the YO2(0 1 0) surface (C2/m) (3.7 Å film) was studied in PBEsol, where its ionization energy equals 4.65 eV.
A (101) film of Mg2HfZn3 (about 12 Å thick ({310} on the underlying cubic axes), with Ca for the outermost Mg) was studied in HSE12+SOC, where its calculated energy band gap equals 0.00 eV.
Within HSE06+D3(BJ), Pb substituting for Zr in 1T-ZrTe2 (P-3m1) (1 in 9) is found to have an electronic density of states near the Fermi level (within about 0.4 eV) of 0.274 states/eV per atom.
A neutral Ir-on-Al antisite (next to 3 Ir) in IrAg2CuAl4 (P3m1) (32-atom cell, from the pure elements) was studied in HSE06 (remark: doubtful: it includes the strain energy of another functional's geometry), where its E_f equals 1.38 eV.
A neutral Ir-site vacancy in Ca2IrCuN (P4/mmm) (30-atom cell) was studied in r2SCAN, where its mean outward displacement of first-shell atoms from the defect site equals 0.011 Å and its greatest distance moved by any host atom equals 0.025 Å.
AlB2P2As (I-4m2) was studied in PBEsol, where its average volume per atom equals 15.0 Å3/atom.
Bi2CuO4 (I4/mmm) was studied in HSE06, where its calculated energy band gap equals 0.00 eV. When Bi2CuO4 (P4/ncc) is measured, the band gap is 1.48 eV.
Within HSE06, Br at the Cl position (6-fold site) in Suzuki-type Li6FeCl8 (12.5% Br) is found to have a net magnetic moment of the simulation cell (spin only) of 4 μB and a highest spin magnetic moment among all atomic sites of 3.656 μB.
Within r²SCAN+rVV10, Mg10Zn2Sc (P1) (close pair) is found to have an electronic density of states near the Fermi level (within about 0.4 eV) of 0.379 states/eV per atom and a pairwise interaction energy ΔE_int (positive = repulsive) of 0.144 eV.
Within SevenNet-0 (machine-learned potential), a neutral Zr-on-Al antisite in Zr3PdCu2Al3 (P31m) (27-atom cell, from the pure elements) is found to have an E_f of 1.47 eV.
Br at the S position (site 2 of 3) in NaAlP2S6 (Fdd2) (1 in 24) was studied in r2SCAN, where its calculated energy of the lowest unoccupied state relative to the highest occupied state equals 0.809 eV.
Within PBEsol, a (0 0 1) slab of valentinite (Sb2O3) (5.4 Å film) is found to have a specific surface energy of 0.69 J m-2.
A neutral Bi-on-Te antisite in Sr3Bi2S4Te2 (R-3m) (33-atom cell) was studied in r²SCAN+D3(BJ), where its mean outward displacement of first-shell atoms from the defect site equals -0.121 Å and its greatest distance moved by any host atom equals 0.125 Å.
the SrCO3(1 1 0) surface (Ama2) (5.4 Å film) was studied in HISS, where its conduction band minimum below the vacuum level equals 1.74 eV.
Within r²SCAN+SOC, the Ti2As(0 0 1) surface (Pnma) (12.2 Å film) is found to have a calculated energy band gap of 0.00 eV.
Within HSEsol, the Ti4CoBi2(1 0 1) surface (I4/mcm) (6.5 Å film) is found to have a calculated energy band gap of 0.00 eV.
Within r2SCAN, MnCo3Se4 (P-43m) is found to have an electronic density of states near the Fermi level (within about 0.4 eV) of 0.823 states/eV per atom, a spin polarization ratio near the Fermi energy of 18.97 % and a highest spin magnetic moment among all atomic sites of 2.605 μB.
The (101) surface of Y5NiAu4 (P4/mmm) (3.4 Å film) was studied in PBEsol, where its WF equals 3.52 eV.
A neutral In-site vacancy in antiperovskite La3InN (Pm-3m) (40-atom cell) was studied in r2SCAN, where its mean outward displacement of first-shell atoms from the defect site equals 0.072 Å and its greatest distance moved by any host atom equals 0.072 Å.
Hf3SnTe4 (I4mm) was studied in rVV10 (remark: doubtful: the cell and its end members may not have kept one structure), where its HfTe–SnTe mixing energy (P4/nmm endmembers as reference) equals 140.6 meV atom⁻¹.
ZrPt6Ag (P4/mmm) was studied in PBEsol, where its electronic density of states near the Fermi level (within about 0.4 eV) equals 0.764 states/eV per atom.
Within r2SCAN, the Ni5In(1 0 0) surface (Cmmm) (7.3 Å film) is found to have a magnetic moment per atom of 0.46 Bohr magnetons per atom.
Au at the Ni position (site 7 of 7) in IrNi7GeSi7 (Pm) (1 in 14) was studied in HSE06, where its electronic density of states near the Fermi level (within about 0.4 eV) equals 0.200 states/eV per atom.
Within SCAN+rVV10, a neutral In-site vacancy (site 3 of 4) in In4Ga3P2As5 (R3m) (42-atom cell, from the pure elements) (remark: doubtful: it includes the strain energy of another functional's geometry) is found to have an E_f of 3.09 eV.
Within PET-OMat-S+D3(BJ) (machine-learned potential), Ga at the Zn position in RbZn2BO3Br2 (R32) (1 in 8) is found to have a ΔE_sub of 0.35 eV.
Within r2SCAN, a neutral Ga vacancy in InGaAl2N4 (I-4) (32-atom cell) (remark: doubtful: the cell, or its vacuum, may be too small for this result) is found to have a net magnetic moment of the simulation cell (spin only) of 0.999 μB and a highest spin magnetic moment among all atomic sites of 0.180 μB.
Within r²SCAN+D3(BJ), In3Ga3Se4Te2 (Cm) is found to have an a of 17.29 Å, a b-axis length of 3.979 Å, a lattice parameter c of 12.42 Å, a calculated density of 5.306 g/cm^3, a mean nearest-neighbour (NN) spacing of 2.563 Å and a conventional unit-cell parameter β of 124.5 deg.
Within mBEEF, ScHfZr2N (P2/m) is found to have an electronic density of states near the Fermi level (within about 0.4 eV) of 0.873 states/eV per atom.
Within r²SCAN+rVV10, Li at the Cu position (site 2 of 5) in Y2Cu7Al (P-4m2) (1 in 28) is found to have an electronic density of states near the Fermi level (within about 0.4 eV) of 0.493 states/eV per atom.
Within PBEsol, a neutral Ta-site vacancy in Ta4CoAl (P4/mcc) (24-atom cell) is found to have an electronic density of states near the Fermi level (within about 0.4 eV) of 0.880 states/eV per atom.
Within r2SCAN, a neutral Ga-site vacancy (site 3 of 3) in RhCo4Ga5 (P4/mmm) (40-atom cell, from the pure elements) (remark: doubtful) is found to have an E_f of 2.13 eV.
the AgGa3Al(10-10) surface (P6_3mc) (10.2 Å film) was studied in SG4, where its WF equals 4.08 eV.